Computed values

formula & case & method & H-I distance (forming bond) [Å] & H-I Mayer bond order (forming bond) \\
\hline
the transition state of the gas-phase protolysis TiI4 + PH3 → Ti(PH2)I3 + HI & singlet path & ωB97X-D3(BJ) & 1.73 & 0.70 \\